Simulation summary

We ran HSE06 hybrid DFT on the (110) surface of CaYS2 in P4/mmm (8.3 Å film) and found that its DOS within ~0.2 eV of E_F is 0.204 states/eV per atom.
We ran r2SCAN+SOC on a (110)-oriented cubic AuSc surface in #221 (9.5-Å-thick slab) and found that its DOS within ~0.2 eV of E_F is 0.795 states/eV per atom.